Simulation summary

PET-MAD (a learned potential) gives the arsenic diffusion hop along Si³⁺-O-Si³⁺ bridge 36 (∠Si-O-Si = 152°) in model A of the SiO2/Si(111) interface strained by +6.0% an energy after the jump minus energy before of -0.0687 eV and a diffusion barrier of 0.776 eV.

r2SCAN (our DFT code, on VASP's structure) predicts that the S-on-Ge defect in atomic layer 5 (site 8, next to 1 Ge and 3 Si atoms) of the Si0.5Ge0.5/amorphous Ti0.50(Si,Ge)0.50 junction, wide sample 3 has a segregation energy relative to the bulk of -0.569 eV and a ΔΦ_Bn of -0.519 eV.

HSE06 (VASP) predicts that oxygen chemisorbed on a one-atom-thick niobium overlayer on the (110) face of molybdenum has an E_ads(O) at 1/4 ML of -4.97 eV and a change in surface work function upon adsorption of 1/4 ML of -0.20 eV.

HSE06 (VASP, on relaxed structures, arrangements: 3) gives the O–Si(IV)–O hopping pathway for phosphorus at the interface between Si(110) and SiO2 at an applied strain of -6.0% (structure C, around site 4, Si–O–Si bridges of 129° and 130°) a form. energy w.r.t. the atom in c-Si of 4.18 eV and an energy after the jump minus energy before of -0.425 eV.

r2SCAN (VASP, relaxed) predicts that the Se-for-Si substitution at plane 2, site 2 (4-fold coordinated by Si) in a-Ti0.33Si0.67-on-Si contact sample 1 has a segregation energy relative to the bulk of -1.75 eV, a ΔΦ_Bn of -0.113 eV and a ΔV on dopant incorporation of 17.8 Å³.

r2SCAN (our DFT code, on a learned potential's structure) gives a Σ5(310) grain boundary in Mo a specific GB resistivity γ of 0.6413 fΩ m².

PET-MAD (a learned potential) gives oxygen on a monolayer of Al on Ti(0001) at -0.5% strain an E_ads(O) at 1/4 ML of -5.40 eV, an adsorption energy of oxygen on increasing the coverage from 1/4 to 1/2 ML of -5.62 eV, a differential O adsorption energy from 1/2 to 1 ML of -6.32 eV and a perpendicular O vibrational frequency at 1/4 ML of 330 cm⁻¹.

HSE06+SOC gives an amorphous Ti0.62(Si,Ge)0.38 contact on Si0.5Ge0.5 (sample 3) with In in place of the plane-1 Si atom at site 1 (adjacent to 3 Ti, 2 Ge and 1 Si) a segregation energy relative to the bulk of -1.25 eV and a ΔΦ_Bn of -0.0839 eV.